Computed values

formula & space group & functional & remark & heat of formation [eV/atom] & experiment \\
\hline
tetragonal MnSn$_{2}$ (manganese distannide) & I4/mcm & DFT-HSE06 & doubtful: it includes the strain energy of another functional's geometry & 0.2 & formation enthalpy = -27.4 kJ/mol, or -0.0947 eV/atom (tetragonal, 298 K) \\
hexagonal RbKNaP & P6$_{3}$mc & DFT-PBEsol & - & -0.3 & - \\
trigonal HfNbTe$_{4}$ & P$\bar{3}$m1 & r2SCAN+rVV10 & - & -0.7 & - \\
tetragonal Ba$_{2}$MnSeO$_{6}$ & P4/mmm & DFT-HSE06 & not the ground state & -1.8 & - \\
monoclinic FeZn$_{6}$Ga$_{6}$ & C2/m & DFT-r2SCAN & - & 0.1 & - \\
trigonal Pd$_{2}$AgCu$_{2}$In & P3m1 & DFT-r2SCAN & doubtful: it includes the strain energy of another functional's geometry & -0.2 & - \\
triclinic C$_{8}$H$_{6}$I$_{4}$ & P$\bar{1}$ & r2SCAN+D3(BJ) & - & 0.0 & - \\
monoclinic BaSF & C2/m & DFT-HSE06 & - & -2.8 & - \\
Cu3Al2GaSe6 & C2 & r2SCAN+D3(BJ)-ATM & - & -0.6 & - \\
In7NP6 & R3m & DFT (LDA) & doubtful: it includes the strain energy of another functional's geometry & -0.1 & - \\
RbFeF6 & R-3 & DFT-HSE06 & doubtful: it includes the strain energy of another functional's geometry & -2.1 & - \\
KAg2AuS2 & C2/c & DFT-r2SCAN & - & -0.5 & - \\
orthorhombic Hg$_{8}$SeTe$_{7}$ & Fmm2 & vdW-DF2 & doubtful: it includes the strain energy of another functional's geometry & 0.1 & - \\
orthorhombic Ge$_{2}$SnS$_{3}$ & Pmmn & DFT-PBEsol & - & -0.3 & - \\
monoclinic Pb$_{4}$CdSnS$_{6}$ & P2/m & optB86b-vdW & doubtful: it includes the strain energy of another functional's geometry & -0.7 & - \\
Ge5Si5C2 & Cm & PET-OMat-S (machine-learned potential) & - & 0.3 & - \\
Li2SiSe3 & Cc & DFT-PBEsol & - & -0.9 & - \\
monoclinic Ge$_{2}$H$_{2}$Cl$_{4}$ & P2$_{1}$/c & DFT (LDA) & doubtful: it includes the strain energy of another functional's geometry & -0.7 & - \\
tetragonal Lu$_{2}$GeO$_{2}$ & I4/mmm & DFT-PBEsol & - & -2.4 & - \\
tetragonal Pt$_{7}$AlGe$_{2}$ & I4/mmm & DFT-r2SCAN & - & -0.5 & - \\
rhombohedral NaCrTe$_{2}$ & R$\bar{3}$m & DFT-HSE06 & - & -0.6 & - \\
monoclinic Rb$_{2}$BaSn$_{2}$Se$_{4}$ & C2/m & DFT (LDA) & doubtful: it includes the strain energy of another functional's geometry & -1.0 & - \\
tetragonal Sc$_{2}$FeGe$_{4}$Sn$_{2}$ & I4/mmm & DFT-r2SCAN & - & -0.2 & - \\
InGa2BP4 & P-4m2 & MACE-MPA-0 (machine-learned potential) & - & -0.2 & - \\